Calculated properties

Compound; Symmetry; Method; Remark; Result
rhombohedral As2Cu3; R32; r²SCAN+rVV10; -; atomic volume 15.9 A^3/atom
orthorhombic CuNiRuZn3; Amm2; the RPA on the bulk modulus (on r²SCAN's orbitals); -; bulk modulus in the random-phase approximation 150 GPa
orthorhombic Be2Cu2GeO5; Ibam; r2SCAN; -; E_f -1.80 eV per atom
CuTaF8; Immm; r²SCAN+rVV10; -; calculated VBM–CBM gap 1.61 eV
Ti2Ni3As4; Pm; r²SCAN+rVV10; the magnetic order is undecided; total magnetic moment per atom 0.02 μB per atom
hexagonal Fe3RuSc2; P63/mmc; PBEsol; -; atomic volume 13.9 A^3/atom
rhombohedral F6MnTi; R-3; r²SCAN+U; -; "stabilisation energy of spiral magnetic order with respect to the lowest-energy collinear order 0.0 meV per magnetic atom; spin-spiral turn angle between the closest neighbors that turn, measured from collinear alignment 0.00 deg; spin-spiral twist rate q 0 ° per nm"
rhombohedral CrInO3; R3c; r²SCAN+U; -; atomic volume 11.0 A^3/atom